a-InGaZnO4 (low density, 4.75 g/cc), O atom (of a hydroxyl; neighbours Ga at 1.94 Å (which has 4 O), Zn at 2.19 Å (4 O), Zn at 2.21 Å (4 O); H at 0.989 Å; 0.99 Å from the defect) at interstitial H (charge +1; as a hydroxyl; nearest metals Ga at 2.4 Å, Ga at 2.6 Å, Zn at 2.7 Å, Zn at 2.9 Å and In at 3.2 Å) / r2SCAN (remark: such values missed their lab check; a learned potential made the glass) / ¹⁷O NMR quadrupolar coupling parameter C_Q: -4.47 MHz / asymmetry η_Q of the quadrupole coupling tensor: 0.81